Relaxed structures from a DFT study of Se on Si's site at the 30° Shockley partial in Si (Fd-3m)

They can include metastable forms and reference structures, such as a clean host or a free molecule. Learned potentials proposed many of the starting structures, and made any amorphous part.

The defect in the perfect supercell (SeSi575, charge -2), relaxed in r2SCAN:
576
Lattice="20.0042 -18.8602 0 20.0042 18.8602 0 0 0 15.3993" pbc="T T T"
Si 20.005 -16.501 -0.001
Si 22.228 -15.715 -0.001
Si 15.559 -13.359 -0.001
Si 22.227 -13.358 -0.001
Si 17.782 -12.573 -0.001
Si 24.449 -12.573 -0.001
Si 11.113 -10.216 -0.001
Si 17.781 -10.216 -0.001
Si 24.451 -10.214 -0.001
Si 13.336 -9.431 -0.001
Si 20.004 -9.43 -0.002
Si 26.674 -9.429 0
Si 13.335 -7.073 -0.001
Si 26.663 -7.072 0.003
Si 8.891 -6.287 -0.001
Si 15.558 -6.287 -0.001
Si 22.225 -6.286 -0.001
Si 28.878 -6.277 0.021
Si 8.891 -3.929 -0.001
Si 15.558 -3.93 -0.001
Si 22.226 -3.928 -0.001
Si 28.888 -3.924 0.003
Si 35.571 -3.924 0.002
Si 4.446 -3.143 0
Si 11.113 -3.144 -0.001
Si 17.78 -3.144 -0.001
Si 24.448 -3.141 -0.001
Si 31.103 -3.129 0.022
Si 4.446 -0.786 -0.001
Si 11.113 -0.786 -0.001
Si 17.781 -0.786 -0.001
Si 24.448 -0.784 0
Si 31.115 -0.776 0.003
Si 37.789 -0.782 0
Si 0.002 0.001 0
Si 6.668 0 -0.001
Si 13.335 -0.001 -0.001
Si 20.003 0.001 -0.001
Si 26.671 0.002 0
Si 33.341 -0.002 0
Si 6.668 2.357 -0.001
Si 13.336 2.357 -0.001
Si 20.004 2.358 -0.001
Si 26.671 2.359 -0.001
Si 33.34 2.357 0
Si 8.89 3.142 -0.001
Si 15.558 3.141 -0.001
Si 22.226 3.145 0
Si 28.894 3.145 -0.001
Si 35.563 3.143 -0.001
Si 8.889 5.498 -0.001
Si 15.561 5.498 0
Si 22.227 5.502 0
Si 28.894 5.502 -0.001
Si 11.112 6.281 -0.001
Si 17.782 6.286 -0.001
Si 24.45 6.288 0
Si 31.118 6.286 -0.001
Si 11.111 8.637 0.002
Si 17.784 8.643 0
Si 24.45 8.645 0
Si 13.337 9.4 0
Si 20.006 9.431 0
Si 26.673 9.431 0
Si 20.009 11.788 0.002
Si 26.673 11.788 0
Si 15.591 12.583 0.002
Si 22.23 12.574 0.001
Si 22.228 14.932 0
Si 17.789 15.721 0.001
Si 13.435 11.721 0.155
Si 18.892 -15.716 1.924
Si 18.892 -13.358 1.924
Si 25.56 -13.358 1.924
Si 14.446 -12.573 1.924
Si 21.114 -12.573 1.924
Si 14.447 -10.215 1.924
Si 21.114 -10.215 1.924
Si 27.782 -10.216 1.925
Si 10.001 -9.43 1.924
Si 16.669 -9.43 1.924
Si 23.337 -9.429 1.924
Si 10.002 -7.072 1.924
Si 16.668 -7.072 1.923
Si 23.33 -7.072 1.927
Si 30.003 -7.074 1.93
Si 12.224 -6.287 1.924
Si 18.891 -6.287 1.923
Si 25.55 -6.285 1.929
Si 32.218 -6.278 1.944
Si 5.557 -3.928 1.924
Si 12.224 -3.929 1.924
Si 18.892 -3.93 1.923
Si 25.557 -3.928 1.925
Si 32.229 -3.925 1.929
Si 7.779 -3.143 1.924
Si 14.447 -3.144 1.924
Si 21.114 -3.143 1.924
Si 27.779 -3.139 1.927
Si 34.453 -3.142 1.925
Si 1.113 -0.784 1.924
Si 7.779 -0.786 1.924
Si 14.447 -0.786 1.924
Si 21.115 -0.785 1.924
Si 27.782 -0.782 1.925
Si 34.453 -0.784 1.926
Si 3.335 0.002 1.925
Si 10.002 -0.001 1.924
Si 16.67 -0.001 1.924
Si 23.337 0.001 1.925
Si 30.002 0.01 1.929
Si 36.675 0.001 1.925
Si 3.334 2.359 1.924
Si 10.001 2.357 1.924
Si 16.67 2.357 1.924
Si 23.338 2.359 1.924
Si 30.004 2.365 1.927
Si 36.674 2.358 1.924
Si 5.556 3.144 1.924
Si 12.225 3.141 1.924
Si 18.893 3.143 1.924
Si 25.56 3.144 1.924
Si 32.228 3.144 1.924
Si 12.225 5.498 1.925
Si 18.893 5.501 1.925
Si 25.561 5.502 1.924
Si 32.228 5.502 1.924
Si 7.78 6.286 1.924
Si 14.45 6.276 1.928
Si 21.116 6.287 1.925
Si 27.783 6.288 1.924
Si 14.451 8.636 1.93
Si 21.116 8.645 1.925
Si 27.784 8.646 1.924
Si 10.001 9.428 1.925
Si 16.67 9.43 1.922
Si 23.338 9.431 1.925
Si 16.681 11.788 1.931
Si 23.34 11.789 1.926
Si 18.904 12.575 1.93
Si 25.561 12.575 1.925
Si 18.897 14.933 1.927
Si 21.118 15.718 1.925
Si 20.005 -16.502 3.849
Si 22.227 -15.716 3.849
Si 15.558 -13.359 3.849
Si 22.227 -13.358 3.849
Si 17.781 -12.574 3.849
Si 24.449 -12.573 3.849
Si 11.113 -10.216 3.849
Si 17.781 -10.216 3.849
Si 24.449 -10.215 3.848
Si 13.336 -9.43 3.849
Si 20.003 -9.43 3.849
Si 26.67 -9.429 3.849
Si 13.335 -7.073 3.849
Si 20 -7.072 3.85
Si 26.668 -7.071 3.849
Si 8.892 -6.287 3.849
Si 15.557 -6.288 3.848
Si 8.891 -3.929 3.849
Si 15.558 -3.93 3.848
Si 22.224 -3.928 3.849
Si 28.893 -3.927 3.848
Si 4.447 -3.143 3.85
Si 11.114 -3.144 3.849
Si 17.78 -3.144 3.848
Si 24.447 -3.141 3.85
Si 4.447 -0.785 3.849
Si 11.114 -0.787 3.849
Si 17.781 -0.787 3.848
Si 24.447 -0.783 3.85
Si 37.787 -0.785 3.849
Si 0.002 0.001 3.849
Si 6.669 0 3.849
Si 13.336 -0.001 3.849
Si 20.003 0.001 3.849
Si 26.67 0.003 3.85
Si 33.34 0.001 3.849
Si 6.668 2.358 3.849
Si 13.336 2.357 3.849
Si 20.004 2.358 3.849
Si 26.671 2.36 3.85
Si 33.34 2.358 3.849
Si 8.89 3.143 3.849
Si 22.226 3.145 3.849
Si 35.563 3.144 3.849
Si 8.891 5.5 3.849
Si 22.227 5.502 3.85
Si 11.112 6.286 3.848
Si 17.781 6.288 3.85
Si 24.45 6.288 3.849
Si 31.117 6.287 3.849
Si 17.781 8.646 3.849
Si 24.45 8.645 3.85
Si 13.333 9.431 3.847
Si 20.005 9.431 3.85
Si 26.673 9.432 3.849
Si 26.674 11.789 3.849
Si 15.559 12.577 3.848
Si 17.783 15.718 3.849
Si 22.22 -6.286 3.85
Si 28.89 -6.284 3.852
Si 35.564 -3.927 3.85
Si 31.114 -3.139 3.852
Si 31.116 -0.781 3.85
Si 15.559 3.14 3.851
Si 28.893 3.149 3.851
Si 15.561 5.496 3.852
Si 28.893 5.505 3.851
Si 11.112 8.643 3.85
Si 13.337 11.788 3.852
Si 20.011 11.788 3.854
Si 22.233 12.574 3.853
Si 22.229 14.931 3.85
Si 18.892 -15.716 5.774
Si 18.892 -13.358 5.774
Si 25.56 -13.358 5.773
Si 14.446 -12.573 5.774
Si 21.115 -12.573 5.773
Si 14.446 -10.216 5.774
Si 21.114 -10.215 5.774
Si 27.782 -10.215 5.773
Si 10.001 -9.429 5.774
Si 16.669 -9.43 5.774
Si 23.337 -9.429 5.773
Si 10.002 -7.072 5.774
Si 16.666 -7.073 5.774
Si 23.335 -7.072 5.773
Si 30.005 -7.072 5.772
Si 12.224 -6.287 5.774
Si 18.887 -6.287 5.773
Si 25.558 -6.285 5.773
Si 32.226 -6.284 5.774
Si 5.558 -3.928 5.774
Si 12.224 -3.929 5.774
Si 18.891 -3.93 5.773
Si 25.559 -3.928 5.773
Si 32.229 -3.927 5.774
Si 7.78 -3.143 5.774
Si 14.447 -3.144 5.774
Si 21.113 -3.143 5.773
Si 27.781 -3.141 5.773
Si 34.45 -3.141 5.774
Si 1.112 -0.785 5.774
Si 7.78 -0.785 5.774
Si 14.447 -0.787 5.773
Si 21.114 -0.785 5.774
Si 27.782 -0.784 5.774
Si 34.451 -0.784 5.774
Si 3.334 0.001 5.774
Si 10.003 0 5.774
Si 16.671 -0.004 5.774
Si 23.336 0.002 5.774
Si 30.004 0.003 5.774
Si 36.674 0.001 5.774
Si 3.334 2.359 5.774
Si 10.002 2.357 5.774
Si 16.672 2.353 5.774
Si 23.338 2.359 5.774
Si 30.005 2.361 5.774
Si 36.674 2.359 5.774
Si 5.556 3.144 5.774
Si 12.225 3.143 5.773
Si 18.893 3.143 5.774
Si 25.56 3.146 5.774
Si 32.227 3.144 5.774
Si 12.225 5.501 5.773
Si 18.894 5.502 5.774
Si 25.561 5.503 5.774
Si 32.228 5.502 5.774
Si 7.779 6.287 5.773
Si 14.448 6.286 5.774
Si 21.116 6.287 5.775
Si 27.781 6.292 5.774
Si 14.446 8.645 5.774
Si 21.116 8.645 5.775
Si 27.782 8.648 5.774
Si 10 9.431 5.773
Si 16.669 9.431 5.774
Si 23.339 9.431 5.774
Si 16.67 11.79 5.775
Si 23.344 11.789 5.775
Si 18.894 12.574 5.774
Si 25.565 12.575 5.775
Si 18.894 14.932 5.774
Si 21.116 15.718 5.774
Si 20.005 -16.502 7.699
Si 22.227 -15.716 7.699
Si 15.558 -13.359 7.699
Si 22.227 -13.359 7.698
Si 17.781 -12.574 7.698
Si 24.449 -12.573 7.698
Si 11.113 -10.216 7.699
Si 17.781 -10.216 7.699
Si 24.449 -10.215 7.698
Si 13.336 -9.431 7.699
Si 20.003 -9.43 7.698
Si 26.671 -9.429 7.698
Si 13.335 -7.073 7.699
Si 20 -7.073 7.696
Si 26.667 -7.071 7.697
Si 8.892 -6.287 7.7
Si 15.557 -6.287 7.699
Si 22.22 -6.286 7.696
Si 28.889 -6.284 7.694
Si 8.892 -3.929 7.699
Si 15.558 -3.93 7.699
Si 22.224 -3.929 7.697
Si 28.892 -3.927 7.698
Si 35.564 -3.927 7.697
Si 4.447 -3.143 7.699
Si 11.114 -3.144 7.699
Si 17.78 -3.145 7.699
Si 24.446 -3.142 7.697
Si 31.114 -3.139 7.694
Si 4.446 -0.785 7.699
Si 11.114 -0.787 7.698
Si 17.782 -0.787 7.699
Si 24.447 -0.784 7.698
Si 31.115 -0.781 7.698
Si 37.787 -0.785 7.699
Si 0.001 0.001 7.699
Si 6.668 0 7.699
Si 13.336 -0.001 7.698
Si 20.003 0.001 7.699
Si 26.67 0.003 7.697
Si 33.339 0.001 7.699
Si 6.668 2.358 7.698
Si 13.337 2.357 7.698
Si 20.004 2.358 7.699
Si 26.671 2.36 7.698
Si 33.339 2.358 7.699
Si 8.89 3.143 7.698
Si 15.559 3.14 7.697
Si 22.226 3.145 7.7
Si 28.893 3.149 7.697
Si 35.563 3.144 7.699
Si 8.891 5.5 7.698
Si 15.561 5.497 7.695
Si 22.227 5.502 7.7
Si 28.893 5.505 7.697
Si 11.112 6.286 7.698
Si 17.781 6.288 7.699
Si 24.45 6.288 7.699
Si 31.117 6.287 7.699
Si 11.112 8.643 7.697
Si 17.781 8.646 7.7
Si 24.45 8.646 7.699
Si 13.333 9.43 7.7
Si 20.004 9.431 7.699
Si 26.672 9.432 7.7
Si 13.337 11.787 7.697
Si 20.009 11.789 7.697
Si 26.674 11.789 7.7
Si 15.558 12.577 7.702
Si 22.231 12.574 7.698
Si 22.228 14.932 7.699
Si 17.783 15.719 7.699
Si 18.892 -15.716 9.624
Si 18.892 -13.358 9.623
Si 25.561 -13.358 9.623
Si 14.446 -12.573 9.624
Si 21.114 -12.573 9.623
Si 14.447 -10.215 9.624
Si 21.114 -10.215 9.623
Si 27.782 -10.216 9.622
Si 10.001 -9.43 9.624
Si 16.669 -9.43 9.623
Si 23.337 -9.429 9.623
Si 10.002 -7.072 9.625
Si 16.669 -7.072 9.624
Si 23.329 -7.072 9.62
Si 30.001 -7.073 9.616
Si 12.224 -6.287 9.624
Si 18.892 -6.287 9.623
Si 25.549 -6.285 9.617
Si 32.216 -6.277 9.605
Si 5.556 -3.928 9.624
Si 12.224 -3.929 9.624
Si 18.892 -3.93 9.623
Si 25.556 -3.928 9.622
Si 32.229 -3.923 9.616
Si 7.779 -3.143 9.624
Si 14.447 -3.144 9.623
Si 21.114 -3.143 9.623
Si 27.778 -3.14 9.619
Si 34.453 -3.141 9.622
Si 1.112 -0.784 9.624
Si 7.779 -0.786 9.623
Si 14.447 -0.786 9.623
Si 21.115 -0.786 9.623
Si 27.781 -0.782 9.622
Si 34.452 -0.783 9.623
Si 3.335 0.002 9.624
Si 10.002 -0.001 9.623
Si 16.67 -0.001 9.623
Si 23.337 0.001 9.623
Si 30.001 0.01 9.618
Si 36.675 0.001 9.624
Si 3.334 2.359 9.624
Si 10.002 2.357 9.623
Si 16.671 2.356 9.623
Si 23.338 2.359 9.624
Si 30.003 2.365 9.621
Si 36.674 2.358 9.623
Si 5.557 3.144 9.623
Si 12.225 3.141 9.623
Si 18.893 3.143 9.624
Si 25.56 3.145 9.624
Si 32.228 3.144 9.624
Si 12.225 5.498 9.621
Si 18.894 5.501 9.624
Si 25.561 5.502 9.624
Si 32.228 5.502 9.624
Si 7.78 6.286 9.623
Si 14.45 6.277 9.62
Si 21.116 6.287 9.624
Si 27.783 6.288 9.624
Si 14.451 8.637 9.618
Si 21.116 8.645 9.624
Si 27.783 8.645 9.624
Si 10.001 9.429 9.622
Si 16.671 9.43 9.626
Si 23.338 9.431 9.624
Si 16.679 11.788 9.62
Si 23.339 11.788 9.624
Si 18.903 12.575 9.622
Si 25.561 12.575 9.624
Si 18.896 14.932 9.623
Si 21.117 15.718 9.624
Si 13.425 11.724 11.399
Si 20.005 -16.501 11.548
Si 22.227 -15.716 11.548
Si 15.558 -13.359 11.549
Si 22.227 -13.358 11.548
Si 17.782 -12.574 11.549
Si 24.45 -12.573 11.548
Si 11.113 -10.216 11.549
Si 17.782 -10.216 11.548
Si 24.451 -10.215 11.548
Si 13.336 -9.431 11.549
Si 20.004 -9.43 11.548
Si 26.674 -9.429 11.547
Si 13.336 -7.073 11.549
Si 20.004 -7.072 11.549
Si 26.661 -7.072 11.543
Si 8.891 -6.287 11.549
Si 15.558 -6.287 11.548
Si 22.225 -6.286 11.548
Si 28.875 -6.276 11.523
Si 8.891 -3.929 11.549
Si 15.559 -3.93 11.548
Si 22.226 -3.928 11.548
Si 28.887 -3.923 11.543
Si 35.57 -3.923 11.545
Si 4.446 -3.143 11.549
Si 11.113 -3.144 11.548
Si 17.781 -3.144 11.548
Si 24.448 -3.141 11.548
Si 31.103 -3.13 11.524
Si 4.446 -0.786 11.548
Si 11.114 -0.786 11.548
Si 17.781 -0.786 11.548
Si 24.448 -0.784 11.548
Si 31.114 -0.776 11.544
Si 37.788 -0.782 11.549
Si 0.002 0.002 11.549
Si 6.668 0 11.548
Si 13.336 -0.001 11.548
Si 20.003 0 11.548
Si 26.67 0.002 11.548
Si 33.341 -0.002 11.548
Si 6.668 2.357 11.549
Si 13.336 2.357 11.548
Si 20.004 2.358 11.549
Si 26.671 2.359 11.549
Si 33.34 2.356 11.548
Si 8.89 3.142 11.548
Si 15.559 3.141 11.548
Si 22.226 3.144 11.549
Si 28.894 3.145 11.549
Si 35.563 3.144 11.548
Si 8.889 5.498 11.547
Si 15.56 5.498 11.547
Si 22.227 5.502 11.549
Si 28.894 5.502 11.549
Si 11.112 6.28 11.547
Si 17.782 6.286 11.549
Si 24.45 6.288 11.549
Si 31.117 6.286 11.549
Si 11.112 8.637 11.546
Si 17.784 8.644 11.549
Si 24.45 8.645 11.549
Si 13.336 9.4 11.548
Si 20.006 9.431 11.55
Si 26.672 9.431 11.549
Si 20.009 11.788 11.548
Si 26.672 11.788 11.549
Si 15.587 12.584 11.55
Si 22.23 12.574 11.549
Si 22.228 14.932 11.549
Si 17.788 15.72 11.548
Si 18.895 -15.712 13.473
Si 18.895 -13.356 13.473
Si 25.556 -13.364 13.473
Si 14.446 -12.574 13.474
Si 21.117 -12.57 13.473
Si 14.447 -10.216 13.473
Si 21.117 -10.213 13.473
Si 27.777 -10.223 13.473
Si 10.001 -9.43 13.474
Si 16.669 -9.43 13.473
Si 23.34 -9.428 13.473
Si 10.001 -7.072 13.474
Si 16.669 -7.072 13.473
Si 23.339 -7.07 13.473
Si 29.819 -7.137 13.469
Si 12.224 -6.287 13.473
Si 18.891 -6.287 13.473
Si 25.563 -6.284 13.473
Se 32.232 -6.292 13.476
Si 5.556 -3.928 13.474
Si 12.224 -3.929 13.473
Si 18.892 -3.929 13.473
Si 25.559 -3.927 13.473
Si 32.229 -3.732 13.472
Si 7.779 -3.143 13.474
Si 14.447 -3.144 13.473
Si 21.115 -3.143 13.473
Si 27.781 -3.141 13.473
Si 34.479 -3.131 13.473
Si 1.111 -0.786 13.474
Si 7.779 -0.785 13.473
Si 14.447 -0.786 13.473
Si 21.115 -0.785 13.473
Si 27.782 -0.784 13.473
Si 34.458 -0.777 13.474
Si 3.333 -0.001 13.473
Si 10.002 0 13.473
Si 16.67 -0.001 13.473
Si 23.338 0.001 13.473
Si 30.005 -0.002 13.473
Si 36.682 0.009 13.475
Si 3.332 2.356 13.473
Si 10.001 2.357 13.473
Si 16.67 2.356 13.473
Si 23.338 2.358 13.474
Si 30.005 2.357 13.473
Si 36.678 2.365 13.473
Si 5.553 3.141 13.473
Si 12.225 3.142 13.473
Si 18.893 3.143 13.473
Si 25.56 3.144 13.474
Si 32.228 3.142 13.473
Si 12.225 5.5 13.473
Si 18.894 5.5 13.474
Si 25.561 5.502 13.474
Si 32.228 5.5 13.474
Si 7.774 6.278 13.473
Si 14.45 6.279 13.473
Si 21.116 6.287 13.474
Si 27.783 6.288 13.474
Si 14.453 8.635 13.473
Si 21.117 8.645 13.474
Si 27.783 8.646 13.474
Si 9.999 9.4 13.473
Si 16.674 9.428 13.474
Si 23.339 9.431 13.474
Si 16.682 11.786 13.474
Si 23.34 11.789 13.475
Si 18.901 12.574 13.475
Si 25.561 12.574 13.474
Si 18.894 14.932 13.474
Si 21.117 15.718 13.475
Si 20.003 -7.072 15.398
